DFT results

formula & space group & system & method & remark & maximum PF/τ at room temperature [×10¹⁰ W/(m K² s)] & maximum PF/τ at 600 K [×10¹⁰ W/(m K² s)] & maximum PF/τ at 900 K [×10¹⁰ W/(m K² s)] \\
\hline
orthorhombic GeSb2Te4 & Pbam, no. 55 & mobile holes (h⁺) & HSE06+SOC & - & 16 & 32 & 45 \\
orthorhombic MgPt3O6 & Cmmm, no. 65 & n-type carriers & r2SCAN+SOC & The undoped crystal's own electrons and holes change the coefficient by 10 μV/K or more up to 10²⁰ per cm³ at 600 K and up to 10²⁰ at 900 K, and the second set's often at heavier doping and lower temperature too. Those values, of which some even have their sign reversed, hang on the gap, and on giving electrons and holes the same relaxation time. r2SCAN usually makes a gap too narrow. HSE06 gives these bands a gap of 1.21 eV & 20 & 36 & 45 \\